DFT results

GGA-PBEsol predicts that MoRu3 [Imm2] (+0.75% uniaxial strain along [001]) has an electronic density of states near the Fermi level (within about 0.2 eV) of 0.846 states/eV per atom, a ⟨vF⟩ of 4.948 10⁵ m/s, an E_strain of 1.027 meV/atom and a σ (uniaxial, tension positive) of 3.309 GPa.

GGA-PBEsol predicts that dhcp aluminum [P6₃/mmc, hexagonal] (+1% biaxial strain in the (0001) plane) has an electronic density of states near the Fermi level (within about 0.2 eV) of 0.405 states/eV per atom, a ⟨vF⟩ of 12.97 10⁵ m/s, an E_strain of 1.619 meV/atom and a mean in-plane stress (negative in compression) of 1.565 GPa.

GGA-PBEsol gives gallium bismuthide (GaBi) [Pm3̄m, cubic] an electronic density of states near the Fermi level (within about 0.2 eV) of 0.558 states/eV per atom.

GGA-PBEsol predicts that Mo2N [I41/amd] has an electronic density of states near the Fermi level (within about 0.2 eV) of 0.658 states/eV per atom.